compound, symmetry, functional, refraction index, double refraction, observed
LiGa(CN2)2, C222, "r2SCAN, of the electrons alone, at long wavelengths", 1.748, 0.548, -
Na3WN3, Cc, "r2SCAN, of the electrons alone, at long wavelengths", 2.053, 0.211, -
NaMgSeCl, Pmc2_1, "r2SCAN, of the electrons alone, at long wavelengths", 1.735, 0.117, -
LiNbO3-type LiTaO3, -, "r2SCAN, of the electrons alone, at long wavelengths", 2.151, 0.009, "refractive index = 2.18 (at 633 nm, zero field), size of the birefringence = 0.006 (single crystal, at 589 nm)"